First-principles data

Q: What does r2SCAN give for MgGeN2 (magnesium germanium nitride) (R3m) (-0.5% strain applied along the [0001] axis)?
A: The strain averaged over the two transverse directions is 0.081 %.

Task: estimate the PBEsol result for La1 Lu1 O2 (R-3m).
Answer: bulk modulus B_0 138 GPa

Task: estimate the LDA result for Pb7 Se6 Te1 (R3m) (remark: doubtful: it includes the strain energy of another functional's geometry).
Answer: E_f -0.23 eV/atom

Q: What does BEEF-vdW give for Ti2Ir (I4/mmm)?
A: The minimum optical phonon frequency ω_min at the Γ point (imaginary modes negative) is 170.4 1/cm.

Q: What does PBEsol give for Al2 Cu2 S3 Te1 (C2)?
A: The bulk modulus B_0 is 80 GPa.

Task: estimate the r2SCAN result for Nb1 Ni1 Sn1 (F-43m).
Answer: E_f -0.19 eV/atom

Task: estimate the PBEsol result for CaO2 (calcium peroxide) (Immm).
Answer: calculated lowest direct bandgap 2.462 eV

Task: estimate the DD-RSH-CAM result for Be1 Se2 Zn1 (R3m).
Answer: calculated bandgap energy 3.78 eV